Computed values

crystal & symmetry & case & functional & remark & result \\
\hline
PbSi3C2Ge2 & P3m1 & on the lattice of HfSi3C2Ge2 & DFT-r2SCAN & - & density of states within about 0.2 eV of the Fermi energy 0.176 states/eV per atom \\
SnMoS2Se2 & P3m1 & -1.6% biaxial strain in the (0001) plane & WC & - & density of states within about 0.2 eV of the Fermi energy 0.291 states/eV per atom \\
Sn$_2$VSiGe$_4$ & Pm & using the Sn$_2$PbSiGe$_4$ cell parameters & DFT-PBEsol & - & density of states within about 0.2 eV of the Fermi energy 0.467 states/eV per atom; spin polarization near the Fermi level 76.10 %; largest single-site spin moment (m$_{max}$) 1.125 μ_B \\
β-Sn-type InSb & - & +1% (001) biaxial strain, out-of-plane dimension fixed & DFT (LDA) & - & density of states within about 0.2 eV of the Fermi energy 0.429 states/eV per atom; average Fermi velocity 11.54 10⁵ m/s \\
Zr$_2$NSe & P4/mmm & - & MS2 & - & density of states within about 0.2 eV of the Fermi energy 0.589 states/eV per atom; average Fermi velocity 7.190 10⁵ m/s \\
hafnium molybdenum titanium nitride (Hf$_2$MoTi$_2$N$_5$) & Imm2 & using the Hf$_2$ZrTi$_2$N$_5$ cell parameters & DFT-PBE & - & density of states within about 0.2 eV of the Fermi energy 0.556 states/eV per atom \\
molybdenum rhenium selenide (MoReSe$_4$) & Cm & using the MoReS$_4$ cell parameters & DFT (LDA) & - & density of states within about 0.2 eV of the Fermi energy 0.332 states/eV per atom \\
Hf$_4$CN$_2$ & I4/mmm & using the Nb$_4$CN$_2$ cell parameters & DFT-r2SCAN & - & density of states within about 0.2 eV of the Fermi energy 0.443 states/eV per atom \\
GaSbSe3 & R3m & at 8 GPa & DFT-r2SCAN & - & density of states within about 0.2 eV of the Fermi energy 0.457 states/eV per atom \\
vanadium germanide (VGe$_3$) & Pm$\bar{3}$n & +1.5% strain along the [111] axis, no transverse cell relaxation & DFT-PBE & - & density of states within about 0.2 eV of the Fermi energy 0.546 states/eV per atom; largest single-site spin moment (m$_{max}$) 1.432 μ_B \\
silver vanadium oxide (Ag$_4$VO$_4$) & I$\bar{4}$ & - & DFT (LDA) & doubtful & density of states within about 0.2 eV of the Fermi energy 0.231 states/eV per atom \\
ordered In$_{0.75}$Al$_{0.25}$Sb & Pmmm & - & DFT (LDA) & - & density of states within about 0.2 eV of the Fermi energy 0.459 states/eV per atom \\